Computed values

When a surface Al atom (bonded to 5 O; 1.4 Å below the adsorbate-free surface's top heavy atom) beside the adsorbed product of the step O-H* + MoF6 → O-MoF5* + HF on hydroxylated α-Al2O3(0001), with 15.3 bridging OH per nm² (coverage 0.73 per nm²) is calculated with HSE06 ΔSCF on r2SCAN+rVV10 geometries (remark: its lab check passed, but had no case like this; the product may have lower forms), the XPS chemical shift of Al 2p3/2 from the substrate component is 0.61 eV. We ran r2SCAN ΔSCF on r2SCAN+rVV10 geometries on a surface Al atom (bonded to 6 Ru and 3 Al, and to N of the adsorbate; 0.1 Å above the adsorbate-free surface's top heavy atom) beside intact adsorbed NH on bare RuAl(110) (coverage 1.00 per nm²) (remark: its lab check passed, but had no case like this) and found that its XPS chemical shift of Al 2p3/2 from the substrate component is 0.42 eV, its initial-state Al 2p3/2 chemical shift referenced to the substrate signal is 0.43 eV and its Al 2p3/2 XPS shift due to final-state effects, measured from the substrate's own peak is -0.01 eV. When a surface Al atom (bonded to 6 Ni and 3 Al, and to F and C of the adsorbate; 0.1 Å above the adsorbate-free surface's top heavy atom) beside reacted hexafluorobutadiene (split into 2 × F (on Al) and C4F4 (on Al and Ni)) on pristine NiAl (110) facet (coverage 1.08 per nm²) is calculated with PBEsol ΔSCF on r2SCAN+rVV10 geometries (remark: its lab check passed, but had no case like this; other products may be lower), the XPS chemical shift of Al 2p3/2 from the substrate component is 0.88 eV. When a surface Al atom (bonded to F and 3 N; 1.8 Å below the surface's top heavy atom; one of 6 alike) of AlN(0001) surface with three F atoms per four surface Al atoms is calculated with HSE06 ΔSCF on r2SCAN+rVV10 geometries (remark: its lab check passed, but had no case like this; the slab has an unscreened polarization field; the slab's own field lowers the top's lines by roughly 0.55 eV against the substrate's), the XPS chemical shift of Al 2p3/2 from the substrate component is 0.67 eV. We ran r2SCAN ΔSCF on r2SCAN+rVV10 geometries on an Al atom (bonded to 2 C and Cl, and to O of the surface) of intact adsorbed AlMe2Cl on clean amorphous InGaZnO4 surface (coverage 0.86 per nm²) (remark: not checked against measurements; one small patch, and a learned potential made the glass; at best metastable, as a reacted form is lower) and found that its ΔEB(Al 2p3/2) relative to gaseous Me2AlCl (reference Al bound to 2 C and Cl) is -1.31 eV, its initial-state part of the Al 2p3/2 shift (relative to Al bonded to 2 C and Cl in gaseous AlMe2Cl) is -0.14 eV and its final-state (screening) part of the Al 2p3/2 shift (relative to Al bonded to 2 C and Cl in gaseous AlMe2Cl) is -1.17 eV. When an Al atom (in C2H6AlO3; bonded to 2 C, and to 2 O of the surface) of the adsorbed product of the step O-AlMe2* + O3 → O-AlMe(CH2-OOOH)* (earlier: AlMe3 monomer binds at O-H and loses Me as CH4) on α-cristobalite SiO2(101) surface with 4.9 single silanol groups per nm² (coverage 0.61 per nm²) is calculated with r2SCAN ΔSCF on r2SCAN+rVV10 geometries (remark: not checked against measurements; the product may have lower forms), the Al 2p3/2 chemical shift referenced to Al bonded to 3 C in trimethylaluminum (TMA) vapor is 0.13 eV, the initial-state part of the Al 2p3/2 shift (relative to Al bonded to 3 C in gaseous AlMe3) is 0.91 eV and the final-state (screening) part of the Al 2p3/2 shift (relative to Al bonded to 3 C in gaseous AlMe3) is -0.78 eV.